## monoclinic Co<sub>5</sub>Ru<sub>3</sub>Si<sub>8</sub> [Cm]
DFT (PBE) results
net magnetization: 0.05 μ_B/atom

## Fe<sub>4</sub>CaSb<sub>12</sub> skutterudite
DFT (PBEsol) results
net magnetization: 0.11 μ_B/atom

## molysite (FeCl<sub>3</sub>)
DFT-LDA results
net magnetization: 0.00 μ_B/atom

## B2 TiCo
DFT (PBE) results
net magnetization: 0.44 μ_B/atom

## cubic PbCo<sub>6</sub>La<sub>12</sub> [Im-3]
DFT (PBE) results
net magnetization: 0.00 μ_B/atom

## trigonal FeZnLiF<sub>6</sub> [P-31c]
DFT (r2SCAN) results
net magnetization: 0.00 μ_B/atom

## NbRuCoAg [Pmmm]
DFT (PBEsol) results
net magnetization: 0.19 μ_B/atom

## GaCrS<sub>2</sub>Cl<sub>2</sub>, two-dimensional (2D) nanosheet, at the lattice parameters of CrGaS<sub>2</sub>Br<sub>2</sub>
PBEsol+U results
net magnetization: 0.50 μ_B/atom